Simulation summary

koutekite (Cu5As2), geometry optimized at the r²SCAN level, axis convention c < a < b by HSE06 -> ballistic conductance per unit area across the (111) plane 0.508 ×10¹⁵ S/m²
Sc3SnB (Pm-3m), r2SCAN structure by PBEsol -> ballistic conductance per unit area across the (001) plane 0.142 ×10¹⁵ S/m², ballistic conductance per unit area across the (110) plane 0.141 ×10¹⁵ S/m², ballistic conductance per unit area across the (111) plane 0.145 ×10¹⁵ S/m²
Chevrel-phase Mo3Te4, r2SCAN lattice parameters and atomic positions by r2SCAN -> ballistic conductance per unit area across the (0001) plane 0.0520 ×10¹⁵ S/m², ballistic conductance per unit area across the (10-10) plane 0.0796 ×10¹⁵ S/m², ballistic conductance per unit area across the (11-20) plane 0.0784 ×10¹⁵ S/m², ballistic conductance per unit area across the (10-11) plane 0.0682 ×10¹⁵ S/m²
Ti3Rh2In3 (P-62m), r2SCAN lattice parameters and atomic positions by r2SCAN -> ballistic conductance per unit area across the (0001) plane 0.379 ×10¹⁵ S/m², ballistic conductance per unit area across the (10-10) plane 0.193 ×10¹⁵ S/m², ballistic conductance per unit area across the (11-20) plane 0.189 ×10¹⁵ S/m², ballistic conductance per unit area across the (10-11) plane 0.354 ×10¹⁵ S/m²